First-principles data

Q: What does ωB97X-D3(BJ) give for the homogeneous gas-phase conversion of TiF4 to Ti(N(CH3)2)F3 by ligand exchange with Al(N(CH3)2)3 releasing Al(N(CH3)2)2F?
A: The interatomic distance R(Ti-N) of the newly created bond in the first product is 1.83 Å, the Ti-N Mayer BO (bond formed, product 1) is 1.12, the net atomic charge of Ti in the first product by Hirshfeld partitioning is 0.70 e, the interatomic distance R(Al-F) of the newly created bond in the second product is 1.66 Å, the Mayer bond order (MBO) of the newly formed Al–F bond in the second product is 1.05 and the charge on the aluminum centre in the second product by Hirshfeld partitioning is 0.64 e.